Simulation summary

According to RPBE, Ar at the Σ3 (111)[1-10] symmetric tilt grain boundary in fcc Cu (one solute atom per 0.66 nm²) (remark: only its sign in r2SCAN was checked against measurements) has a Δ(2γ_int) per solute atom in the Rice-Wang model, solute at its most stable site on either fracture surface (negative = embrittling) of -5.82 eV.

At the DFT (r2SCAN) level, Br trapped at a vacancy of Al in PtAl2 in Fm-3m (Br next to 4 Pt and 6 Al) shows a minimum Br-Pt distance of 2.69 Å, a minimum Br-Al distance of 3.05 Å and a d(Br–V_Al) with the vacancy at the nearest ideal Al site of 0.00 Å.

At the rev-vdW-DF2 level, the overall reaction RhH(PF3)4(g) + (1/2)O3(g) → Rh(s) + 4PF3(g) + (1/2)O2(g) + (1/2)H2O(g) (remark: this method missed its lab check, putting depositions too far uphill) shows a reaction energy from total electronic energies of 0.02 eV, a Gibbs free energy of reaction at 200 °C and 1 bar partial pressure of each gas of -2.76 eV, a Gibbs free energy of reaction at 300 °C and 1 bar partial pressure of each gas of -3.30 eV and a Gibbs free energy of reaction at 400 °C and 1 bar partial pressure of each gas of -3.82 eV.

At the ωB97M-V/SMD//B3LYP-D4 level, the intermediate in the aqueous cleavage of the Ge-O bond of GeH(SiH3)2-OH (a cluster model of SiGe) by HF with H3O⁺ (3 further explicit waters, etchant at 1 mol/L, its parts already together, associative path; at this point: adduct) shows a WBI(Ge–O_leaving) of 0.16, a central Ge atomic charge (IAO) of 0.51 e, a leaving-oxygen IAO charge of -0.76 e and a Ge-F Wiberg bond order (new bond) of 0.47.

At the r2SCAN+rVV10 level, the reaction Si-O + HBr → Si-Br + H-O of one molecule with one Si-O bond in amorphous silicon oxycarbide with 9% C and no H (modelled as Si42C10O64) (at one 1.65 Å bond picked for a low transition state, with the attacked Si bonded to 3 O and 1 C, and the leaving O to 2 Si at an angle of 92° to the bond, at the transition state) (remark: the glass is a bond-switching model; the highest of 2 saddles) shows a magnitude of the imaginary frequency with all other glass atoms fixed of 144 cm-1, a Si–O distance (attacked atom to leaving atom) of 1.73 Å, a distance between the attacked Si and the Br of the molecule of 2.93 Å, a Br(molecule)–H(transferred) distance of 1.84 Å and an O···H distance (leaving atom to transferred atom) of 1.11 Å.

At the HSE06 (partly with r2SCAN force constants) + T-matrix and Boltzmann transport level, a Ru interstitial in wurtzite aluminum nitride (charge +2, no free-carrier scattering, 1e20 defects/cm³, averaged over directions) (remark: the same calculation in r2SCAN missed its lab check on dopants that give free carriers; the defect's scattering is probably a little low) shows a lattice thermal conductivity κ_L at room temperature with the defect modeled as a massless force-constant perturbation of 188 W/m·K.

At the HSE06-D3(BJ)//r2SCAN+rVV10 level, the reaction Ga(CH3)2* + H* → GaCH3* + CH4(g) (elimination from an adsorbed fragment; the group's CH3 leaves with the other site's H) at the two atoms of one dimer (Ge-Ga(CH3)2 and Ge-H) on Si(001) 2x1 (rest of the surface covered with H) (2.36 nm² cell) (remark: its k-points omit Γ, so the gap may be too wide) shows a lowest unoccupied eigenvalue of the final-state slab (E_vac = 0, any gas-phase product removed) of -2.99 eV.

According to hybrid DFT (HSE06), B on Ge's site next to N on Ge's site in diamond-cubic Ge in Fd-3m (net spin 2 μB at charge -2 and 1 μB at charge -3) (remark: one charge is never the lowest (negative U); the spin is unsure; it has rearranged away from the named sites; the pair isn't bound at some charges) has a mass-weighted structural difference ΔQ = (Σ m_i ΔR_i²)^½ between charge states -2 and -3 of 2.84 amu^½ Å and a maximum displacement of any atom between the q = -2 and q = -3 geometries of 0.36 Å.

At the DFT (r2SCAN) level, the complex formed by a N interstitial and Al at the Ga position in wurtzite gallium(III) nitride in P6_3mc, No. 186 (charge +3, C3v symmetry, local vibrational mode: the 6th highest of 6, shared by the defect's Al and N, 2-fold degenerate, in a phonon gap) (remark: its lab check passed, but had no case like this) shows an isotopic shift in harmonic frequency on replacing the defect's ¹⁴N with ¹⁵N of -2.1 cm-1.

At the hybrid DFT (HSE06) level, Sr at the Zr position in monoclinic zirconium dioxide in P2_1/c, No. 14 (charge -1, spin 1/2, about C1 symmetry, nucleus: Zr with 7 O at 2.03 to 2.44 Å, 2.04 Å from the atom with the most spin) (remark: this charge is never the stable one; the isotropic part is numerically unsure by about 3 MHz; the isotropic part lacks core polarization) shows a ⁹¹Zr hyperfine interaction tensor eigenvalue closest to zero of 13.5 MHz, a ⁹¹Zr principal hyperfine coupling constant of intermediate magnitude of 14.9 MHz and an A(⁹¹Zr) principal value (largest in magnitude) of 16.5 MHz.

At the DFT (PBEsol) level, Sc,V-codoped polar orthorhombic HfO2 (Pca2₁) with 3.12% Sc and 3.12% V on the cation sites (stress-free, one quasi-random Hf30ScVO64 cell, uniform polarization reversal with oxygen crossing the cation planes, through Pbcm) (remark: not checked against measurements) shows an energy barrier to polarisation reversal, ΔE_b of 158.7 meV per formula unit, an end-point energy difference of the switching path (final minus initial) at fixed dopant arrangement of -0.7 meV per formula unit and a spontaneous polarization P_s (half the switched charge along c) of 71.2 μC/cm2.

At the LAK on r2SCAN geometries level, an O atom (bonded to 1 Ga and 2 Zn; 2.88 Å from the defect) at an O vacancy holding two H (charge +2; as one H on metal and a hydroxyl; the missing O was bonded to 2 In and 2 Zn; nearest metals Zn at 1.9 Å, In at 2.2 Å, In at 2.5 Å, Zn at 2.6 Å and Ga at 3.3 Å) in amorphous In-Ga-Zn-O (In:Ga:Zn = 1:1:2) (remark: such values missed their lab check; a learned potential made the glass) shows a ¹⁷O quadrupole coupling constant (C_Q) of 3.91 MHz.

At the binary-encounter-Bethe (BEB) theory on G0W0 levels//ωB97X-D3(BJ) level, gaseous Ti(SH)2 (name: bis(sulfanyl)titanium) (remark: not checked against measurements) shows an electron-impact total ionization cross section (TICS) at 8 eV of 0.00460 Å², an electron-impact total ionization cross section (TICS) at 10 eV of 0.280 Å², an electron-impact total ionization cross section (TICS) at 12 eV of 1.64 Å², an electron-impact total ionization cross section (TICS) at 15 eV of 3.89 Å², an electron-impact total ionization cross section (TICS) at 20 eV of 7.07 Å² and an electron-impact total ionization cross section (TICS) at 30 eV of 10.8 Å².

According to optB88-vdW on rev-vdW-DF2 geometries, an ordered monolayer of the thiol C6H6S (R-SH → RS* + H*, R = phenyl, H* on a surface anion) on uncovered β-Ga2O3 (010) surface (remark: this kind of calculation missed its lab check) has a packing density with the lowest energy per molecule among 1.46, 2.91 and 4.37 of 1.46 molecules/nm².

According to ωB97M-V//ωB97X-D3(BJ), gaseous Ti(NMe2)3(OSiH3) (name: tris(dimethylamido)(siloxo)titanium) has an E(cation, optimized) − E(cation, neutral geometry) of -0.88 eV.

At the DFT (r2SCAN) level, an O atom (bonded to 1 In, 1 Ga and 1 Zn; 1.77 Å from the defect) at interstitial H (charge -1; as a hydroxyl; nearest metals Ga at 2.3 Å, Zn at 2.6 Å, Ga at 2.6 Å, In at 2.8 Å and Zn at 2.9 Å) in amorphous In-Ga-Zn-O (In:Ga:Zn = 1:4:1) (remark: not checked against measurements; a learned potential made the glass; metals trap two of the electrons, and in HSE06 such forms are almost never as stable as charge +1; includes a lasting rearrangement of the glass; without the cell's charged background, about 0.2 eV higher per unit of positive charge; with the core hole its sign may differ) shows an O 1s XPS binding energy shift (initial-state approximation) referenced to the mean of all O sites in the defect-free film of 0.10 eV and an initial-state ΔBE(O 1s) vs. the same atom without the defect of 0.33 eV.

According to r2SCAN on r2SCAN+rVV10 geometries, a C atom (bonded to 3 H and O) of intact adsorbed Hf(MeCp)2Me(OMe) on O(2×2)/Ru(0001) surface with hcp-site O at 1/4 ML coverage (coverage 0.57 per nm²) (remark: at best metastable, as a reacted form is lower) has a ground-state partial charge on C from Bader analysis of 0.50 e, a Bader charge of C with the core hole (hole charge included) of -0.61 e and an increase in the adsorbate's Bader electron population with the core hole (an overestimate of the charge transfer) of 0.42.

According to r2SCAN with half a core hole, an O atom (neighbours In at 2.06 Å (which has 5 O), In at 2.09 Å (6 O), In at 2.09 Å (6 O); 2.95 Å from the defect) at an O vacancy (charge 0; the missing O was bonded to 4 In; nearest metals In at 1.7 Å, In at 2.0 Å, In at 2.5 Å, In at 2.9 Å and Zn at 3.7 Å) in amorphous In-Ga-Zn-O (In:Ga:Zn = 10:1:1) (remark: such values missed their lab check; a learned potential made the glass) has an O K-edge XANES onset shift (same atom, with defect minus without) of -0.43 eV and a ΔE_centroid (O K-edge XAS, relative to the same atom without the defect) of -0.11 eV.

At the r2SCAN-D4/SMD//B3LYP-D4 with 12 explicit outer waters level, the aqueous equilibrium [Pt(C3H4N2)(H2O)3]²⁺ ⇌ [Pt(C3H4N2)(OH)(H2O)2]⁺ + H⁺ (ligand, in any protonation state: pyrazole) (remark: the same calculation in ωB97M-V/SMD missed its lab check; the method's mean absolute error on like measurements is 2.6 log units) shows a pK_a at 25 °C of 2.8.

At the HSE06//r2SCAN+rVV10 level, the (111) surface of cubic bixbyite Y2O3, initially clean, following adsorption of 6.2 HBr nm⁻² (1.94 nm² cell) (remark: a rebuilt layer, which a real surface needn't reach) shows a valence-band maximum (VBM) of the upper half-slab on the absolute vacuum scale of -7.76 eV and a LUMO level of the upper half of the slab relative to vacuum of -2.38 eV.

At the rev-vdW-DF2 level, NH2/Ir(100) (1.19 nm² cell) (remark: the surface itself rearranges; a forced packing, past saturation) shows a mean reaction energy per adsorbate for forming the adlayer from NH3(g) and H2(g), at 14.3 nm⁻² of 0.07 eV.

According to DFT (r2SCAN), a missing As atom near the Al2O3/GaAs(001) interface, As-terminated on the GaAs side (3.6 Å into the GaAs from interface 1, the upper As-terminated (001) face of GaAs against Al2O3, at a site bonded to 4 Ga, Fermi level at the VBM of GaAs, against grey As) (remark: one site in one model; not checked against measurements) has a defect formation energy in charge state +3 of 3.37 eV and a defect formation energy in charge state +2 of 3.36 eV.

According to r2SCAN + harmonic transition-state theory, diffusion of interstitial P in ditantalum nitride in P-31m, No. 162 (at rest P takes a site of N and pushes that atom out, in the slowest direction, along [001]) (remark: not checked against measurements; the lowest interstitial has a host atom off its site, which may take a high barrier to reach; in the undisturbed crystal it would dissolve less, bind to vacancies more strongly and perhaps move faster; one saddle of the network is mostly a move of host atoms, with an assumed prefactor; reaching this path from the most stable site may cost more) has a common logarithm of the diffusion constant in m² s⁻¹ at 100 °C of -51.0, a common logarithm of the diffusion constant in m² s⁻¹ at 400 °C of -31.2, a common logarithm of the diffusion constant in m² s⁻¹ at 800 °C of -22.0, an effective activation energy of diffusivity, −k_B d(ln D)/d(1/T), at 400 °C of 3.30 eV and a log₁₀[D₀/(m² s⁻¹)] at 400 °C of -6.5.

According to r2SCAN with semicore states, an O atom (bonded to 2 Ga and 1 Zn at 1.85 to 2.00 Å) in amorphous In-Ga-Zn-O (In:Ga:Zn = 3:2:1) (defect-free, quenched sample 4) (remark: such values missed their lab check; a learned potential made the glass) has a ¹⁷O quadrupole coupling constant (C_Q) of 5.70 MHz.

At the hybrid DFT (HSE06) level, the complex formed by O at the N position and a B-on-N antisite defect in hexagonal boron nitride (at the measured lattice, charge 0, spin 1/2, about C1 symmetry, nucleus: N with 3 B at 1.44 to 1.45 Å, 3.25 Å from the atom with the most spin) shows an isotropic hyperfine parameter A_iso of ¹⁴N of 3.37 MHz, a dipolar hyperfine coupling T of ¹⁴N (A∥ = A_iso + 2T) of 0.84 MHz, a ¹⁴N nuclear quadrupole coupling constant of -0.11 MHz, an asymmetry of the EFG tensor of 0.15, a site spin magnetisation (Voronoi-cell integration) of 0.017 electrons and a l = 0 projected spin population in the atom's PAW sphere of 0.001 electrons.

At the HSE06 on r2SCAN+rVV10 geometries level, Sc,W co-doped antipolar orthorhombic Pbca Hf0.5Zr0.5O2 with 6.25% Sc and 3.12% W on the cation sites (stress-free, one quasi-random Zr15Hf14Sc2WO64 cell) (remark: not checked against measurements) shows a calculated band-gap energy (counting any defect levels) of 4.01 eV.

According to optB88-vdW//rev-vdW-DF2, Mo(CH2CHCH2)3(CH2CHCH) on O/Mo(110) at an O precoverage of 9.1 atoms/nm² (1.75 nm² cell) (remark: the same calculation in rev-vdW-DF2 missed its lab check on clean surfaces) has a formation energy, ΔE_form, using solid Mo, CH4 gas and H2 gas as references of 10.69 eV and a change in E_ads with respect to the pristine surface (positive = less strongly bound) of 3.04 eV.

At the TASK level, near-interfacial V_O in an amorphous ZrO2/Al2O3 bilayer, both layers amorphous (0.6 Å into the amorphous ZrO2 from interface 1) (remark: one site in one model; the glass itself may hold the carrier; a lower structure may be missing; the same calculation in HSE06 missed its lab check) shows a (+2/+1) charge transition level above the VBM of amorphous ZrO2 of 3.70 eV.

According to DFT (PBEsol), the band of the O-H stretch of OH bonded to Hf and Si (one mode per cell) at the reacting site after the step O-Hf(NEtMe)(OH)2* + H2O → O-Hf(OH)3* + HNEtMe (earlier: Hf(NEtMe)4 binds at O-H and loses NEtMe as HNEtMe, then H2O replaces the grafted group's NEtMe with OH, releasing HNEtMe (twice)) on α-cristobalite SiO2(101) with 4.9 single silanols per nm² (1.6 nm² cell) (remark: not checked against measurements; the product may have lower forms; rough, from few k-points) has a sum of the two in-plane components of the infrared intensity per cell of 180 km/mol.

According to r2SCAN on HSE06 geometries, the complex formed by a Hf vacancy defect and F at the O position in hafnium orthosilicate in I4_1/amd, No. 141 (charge 0, spin 1/2, about C1 symmetry, nucleus: Hf with 8 O at 2.11 to 2.27 Å, 4.59 Å from the atom with the most spin) (remark: this charge is never the stable one) has a site spin magnetisation (Voronoi-cell integration) of -0.001 electrons.

According to r2SCAN with half a core hole, an O atom (neighbours Zn at 2.00 Å (which has 4 O), In at 2.10 Å (6 O), In at 2.22 Å (6 O), In at 2.22 Å (6 O)) in a-InGaZnO4 (cooling rate 270 K/ps) (defect-free, quenched sample 6, 1 eV broadening, energy scale calibrated to ZnO's measured peak) (remark: not checked against measurements; a learned potential made the glass) has an O K-edge σ_abs at peak 1 of 2 of 1.41 Mb and a σ_abs at O K-edge peak 2 of 2 of 0.97 Mb.

According to r2SCAN+rVV10//rev-vdW-DF2, surface Ru(CO)4 splitting into Ru(CO)3 and CO, all adsorbed, on Ru/Si-terminated CsCl-type RuSi(110) precovered with 14.4 Si per nm² (0.97 nm² cell) (remark: the same calculation in rev-vdW-DF2 missed its lab check on clean surfaces' barriers; the clean surface's value is doubtful) has a difference in gas-referenced transition-state energy between the covered and clean surfaces (covered − clean) of 1.18 eV.